[r²SCAN+U+rVV10 shifted to the HSE06 gap] CrCo5O12 [P-1]: refractive index at long wavelengths = 2.75, electronic permittivity = 7.55, refractive index at 589 nm = 3.04, birefringence at long wavelengths = 0.681, birefringence at 589 nm = 0.832, onset of direct absorption at 1 per μm = 2.46 eV
[r²SCAN] NpAlBaO6 [P312]: mean electron effective mass = 23.00 electron masses
[r²SCAN] RuIr3 [I4/mmm]: interband ε2 (0.5 eV) = 48, interband ε2 (0.75 eV) = 51, interband ε2 (1 eV) = 48, interband ε2 (1.25 eV) = 43, interband ε2 (1.5 eV) = 40, interband ε2 (2 eV) = 38
[r²SCAN] Pa2CuLiS5 [Cmc2_1]: mean Bader basin volume (Li) = 3.6 Å³, mean Bader basin volume (Cu) = 12.2 Å³, mean Bader basin volume (Pa) = 19.1 Å³, mean Bader basin volume (S) = 23.0 Å³
[r²SCAN shifted to the HSE06 gap] zirconium tetrafluoride [I4_1/amd]: refractive index at long wavelengths = 1.61, electronic permittivity = 2.58, refractive index at 589 nm = 1.62, birefringence at long wavelengths = 0.042, birefringence at 589 nm = 0.043, Abbe number = 74 [lab value: ZrF4 (phase not stated): refractive index = 1.59 (monoclinic)]
[r²SCAN] CuRu3Y4 [P4/mmm]: states at the Fermi level per eV per atom of its element (Y 4d) = 0.35, states at the Fermi level per eV per atom of its element (Ru 4d) = 0.36, states at the Fermi level per eV per atom of its element (Cu 3d) = 0.057
[HSE] AgPdO2 [I4122]: theoretical least direct gap = 1.46 eV
[r²SCAN+rVV10] Y3AsTe3 [P6_3/m]: electron mass (in the ab plane) = 6.6 m_e, electron mass (along c) = 0.14 m_e
[r²SCAN] PtRh2Hf [P4/mmm]: wavelength (dip in reflectance) = 570 nm, reflectance (dip in reflectance) = 42 %
[r²SCAN] Cr2RhN [P-6m2]: nearest neighbours (Cr–N) = 2.03 Å, nearest neighbours (Cr–Rh) = 2.67 Å
[r²SCAN+rVV10] InBi4Se7 [P-3m1]: plasma frequency = 1.52 eV, rms Fermi velocity = 1.87 ×10⁵ m/s, resistivity times mean free path = 43.7 ×10⁻¹⁶ Ω m², lowest plasma frequency = 0.62 eV, highest plasma frequency = 1.80 eV, resistivity times mean free path along best axis = 31.8 ×10⁻¹⁶ Ω m²
[r²SCAN] CoLa2Ge3 [P6/mmm]: formation energy = -0.74 eV per atom
[r²SCAN+U shifted to the HSE06 gap] KCeMo2O8 [P-3m1]: refractive index at 589 nm (across c) = 1.78, refractive index at 589 nm (along c) = 1.83
[r²SCAN] strontium tantalum oxynitride [Cc]: mean Bader basin volume (Sr) = 15.9 Å³, mean Bader basin volume (Ta) = 9.3 Å³, mean Bader basin volume (O) = 13.0 Å³, mean Bader basin volume (N) = 14.4 Å³
[r²SCAN] NbScAs2 [R3m]: permittivity at 633 nm (ε1) = 10, permittivity at 633 nm (ε2) = 17
[r²SCAN+U] PuYBa2O6 [I4/m]: electrons per atom (filled shells, Ba 5p) = 5.9, band centre from the valence band top (filled shells, Ba 5p) = -11.20 eV, electrons per atom (filled shells, Y 4d) = 1.3, band centre from the valence band top (filled shells, Y 4d) = -2.59 eV, electrons per atom (filled shells, Pu 6d) = 1.7, band centre from the valence band top (filled shells, Pu 6d) = -2.97 eV